One impact of a neutral 50 eV Ar atom on m-HfO₂(1̄11) fluorinated to 18.3 F atoms/nm² (incident 75° off normal, on a line 0.66 Å from F 1.8 Å above the top and 1.29 Å from F 1.0 Å above the top, slab at 0 K, depth measured down from the highest host atom, negative above it) was studied in r2SCAN molecular dynamics (remark: one trajectory, not a mean), where its depth of the projectile (at 0.8 fs) equals -4.67 Å, its depth of the projectile (at 5 fs) equals -4.50 Å, its depth of the projectile (at 9.2 fs) equals -4.33 Å, its depth of the projectile (at 13.4 fs) equals -4.17 Å, its depth of the projectile (at 17.6 fs) equals -4.00 Å and its depth of the projectile (at 21.8 fs) equals -3.85 Å.
One impact of a neutral 25 eV Kr atom on initially adsorbate-free p(2×2) asymmetric-dimer Si(100) slab with Cl added at an areal density of 10.2 nm⁻² (normal incidence, aimed 0.1 Å from the highest Si atom, on a line passing 1.85 Å from an Cl 1.0 Å above the top and 0.10 Å from an Si at the top, slab at 0 K, depths below the host's highest atom, negative above it) was studied in r2SCAN molecular dynamics (remark: one trajectory, not a mean), where its depth of the projectile (at 1.3 fs) equals -4.38 Å, its depth of the projectile (at 9.8 fs) equals -3.74 Å, its depth of the projectile (at 18.5 fs) equals -3.09 Å, its depth of the projectile (at 27.4 fs) equals -2.44 Å, its depth of the projectile (at 37.8 fs) equals -1.81 Å and its depth of the projectile (at 43.2 fs) equals -1.58 Å.
One impact of a neutral 35 eV Ar atom on F-bearing amorphous SiO₂, rearranged (incident along the normal, aimed at a point 0.1 Å from the highest atom, which is F, on a line that passes 0.10 Å from F 0.8 Å above the top and 1.02 Å from Si 0.4 Å below the top, slab at 0 K, at the moment of the greatest force on the projectile) was studied in r2SCAN molecular dynamics (remark: the slab is thin for this impact; one trajectory, not a mean; a learned potential made the glass), where its depth of the projectile (below the host's highest atom, negative above it) equals -2.01 Å.